CaF2 (space group Fm-3m), neutral F vacancy, 24-atom cell by DFT-LDA -> average outward breathing displacement of the defect's nearest neighbours 0.017 Å, displacement d_max of the most displaced host atom 0.017 Å
4H-CdI2, freestanding sheet, 2 layers by HSE06@PBE -> electron affinity 3.66 eV